Calculated properties

| crystal | symmetry | functional | computed energy band gap [eV] | experiment |
|---|---|---|---|---|
| MgBeC | P4/nmm | DD-r2SCANH | 2.5 | - |
| WMoO6 | P-1 | r2SCAN+U+rVV10 | 2.3 | - |
| PbBi5O7(NO3)4F | P1 | HSE | 2.5 | - |
| Na2P | P-6m2 | r²SCAN | 0.0 | - |
| Cu21Mn3Si3O12(PO4)5 | P1 | HSE | 1.7 | - |
| Gd3O4 | P-3m1 | r²SCAN | 1.0 | - |
| CrV2W3O17 | P1 | r2SCAN+rVV10 | 1.8 | - |
| diarsenic triselenide | P21/c | HSE | 2.3 | As2Se3 (amorphous): optical gap 1.75 eV (approximate) |